the gas-phase dissociation HOCO⁺ → C(OH)⁺ + O, parent molecule: hydroxyformyl radical by ωB97M-V//ωB97X-D3(BJ) (remark: not checked against measurements) -> dissociation energy at 0 K 6.51 eV
gas-phase dissociation ZrCp(NH2)2⁺ → ZrCp(NH2) + NH2⁺ by ωB97M-V//ωB97X-D3(BJ) (remark: not checked against measurements) -> dissociation energy at 0 K 9.91 eV
the gas-phase dissociation SiH3Ph⁺ → SiH3 + Ph⁺ by ωB97M-V//ωB97X-D3(BJ) (remark: not checked against measurements) -> dissociation energy at 0 K 3.31 eV
the gas-phase dissociation Ti(NMe2)2⁺ → Ti(NMe2) + NMe2⁺ by ωB97M-V//ωB97X-D3(BJ) (remark: not checked against measurements; a ground state's spin is unsure; the ion is taken intact, though it has a lower isomer) -> dissociation energy at 0 K 6.58 eV
Br⁻ formation from gas-phase CBr3I⁻ by neutral loss of CBr2I by ωB97M-V//ωB97X-D3(BJ) (remark: not checked against measurements) -> dissociation energy at 0 K 0.78 eV
ZrBr2⁺ formation from gaseous ZrOBr2⁺ by neutral loss of O by ωB97M-V//ωB97X-D3(BJ) (remark: not checked against measurements) -> dissociation energy at 0 K 4.62 eV
the gas-phase dissociation GeMe2F⁺ → GeMe2⁺ + F by ωB97M-V//ωB97X-D3(BJ) (remark: not checked against measurements) -> dissociation energy at 0 K 5.15 eV
the gas-phase dissociation tBuCl⁺ → CH3CCl(CH2)CH3⁺ (rearranged) + H, parent molecule: tert-butyl chloride by ωB97M-V//ωB97X-D3(BJ) (remark: not checked against measurements; the ion is at best metastable) -> dissociation energy at 0 K 0.90 eV
gas-phase release of a singly charged fluorine cation from C4F10⁺ to form CF3CFCF2CF3, parent molecule: decafluorobutane by ωB97M-V//ωB97X-D3(BJ) (remark: not checked against measurements) -> dissociation energy at 0 K 10.32 eV
I⁻ formation from gas-phase WOI2⁻ by neutral loss of WOI by ωB97M-V//ωB97X-D3(BJ) (remark: not checked against measurements) -> dissociation energy at 0 K 2.53 eV
the gas-phase dissociation MgMe(NH2)⁺ → Mg(NH2)⁺ + CH3 by ωB97M-V//ωB97X-D3(BJ) (remark: not checked against measurements) -> dissociation energy at 0 K 1.45 eV
bond cleavage in gaseous GeHI⁻ yielding GeH⁻ and a neutral I atom by ωB97M-V//ωB97X-D3(BJ) (remark: not checked against measurements) -> dissociation energy at 0 K 3.16 eV